Calculated properties

We ran HSE06 on rhombohedral CaLa2TiO6 [R-3] and found that its computed band gap is 4.84 eV.